{"formula": "Cd2Sn4Se5Te", "sg": "P3m1, #156", "xc": "DFT-HSE06", "remark": "doubtful: it includes the strain energy of another functional's geometry", "formation energy [eV/atom]": -0.42}
{"formula": "TiRe3S4Se4", "sg": "P3m1, #156", "xc": "optB88-vdW", "remark": "doubtful: it includes the strain energy of another functional's geometry", "formation energy [eV/atom]": -0.50}
{"formula": "rhombohedral molybdenum diboride", "xc": "RPA@r²SCAN", "formation energy [eV/atom]": -0.43, "measured": "MoB2 (hexagonal, P6/mmm): formation enthalpy = -96.2 kJ/mol (298 K)"}
{"formula": "TaRuFeAl", "sg": "F-43m, #216", "xc": "DFT-HSE06", "formation energy [eV/atom]": -0.52}
{"formula": "BaAuBiSe3", "sg": "P21/m, #11", "xc": "TM", "remark": "doubtful: it includes the strain energy of another functional's geometry", "formation energy [eV/atom]": -0.86}
{"formula": "LiAuF2", "sg": "R-3m, #166", "xc": "RPA@r²SCAN", "formation energy [eV/atom]": -1.87}
{"formula": "AgCu", "sg": "P21/m, #11", "xc": "r²SCAN+rVV10", "remark": "doubtful: it includes the strain energy of another functional's geometry", "formation energy [eV/atom]": 0.10}
{"formula": "Yb4P2O", "sg": "I4/mmm", "xc": "DFT-PBEsol", "formation energy [eV/atom]": -1.94}